- alpha-Al2O3, Zr–Mg defect pair (Zr_Al–Mg_Al), charge +1, spin 1/2, about C1 symmetry, nucleus: Mg with 6 O at 1.89 to 2.37 Å, part of the defect, 2.37 Å from the atom with the most spin: HSE06 hybrid DFT (remark: the isotropic part lacks core polarization) principal ²⁵Mg hyperfine value (smallest in size) 1.19 MHz, principal ²⁵Mg hyperfine value (middle in size) 2.36 MHz, principal ²⁵Mg hyperfine value (largest in size) 2.37 MHz
- MgO (Fm-3m), B on Mg's site next to F on O's site, charge -1, spin 1/2, about Cs symmetry, nucleus: Mg with 5 O at 2.02 to 2.42 Å and 1 B at 2.25 Å, 2.25 Å from the atom with the most spin: HSE06 hybrid DFT (remark: the isotropic part lacks core polarization) principal ²⁵Mg hyperfine value (smallest in size) -47.3 MHz, principal ²⁵Mg hyperfine value (middle in size) -47.3 MHz, principal ²⁵Mg hyperfine value (largest in size) -54.5 MHz
- alpha-quartz SiO2, Mg–Ga defect pair (Mg_Si–Ga_Si), charge 0, spin 1/2, about C1 symmetry, nucleus: Mg with 4 O at 1.83 to 2.27 Å, part of the defect, 2.13 Å from the atom with the most spin: HSE06 hybrid DFT (remark: the isotropic part lacks core polarization) principal ²⁵Mg hyperfine value (smallest in size) 1.31 MHz, principal ²⁵Mg hyperfine value (middle in size) 2.02 MHz, principal ²⁵Mg hyperfine value (largest in size) 2.07 MHz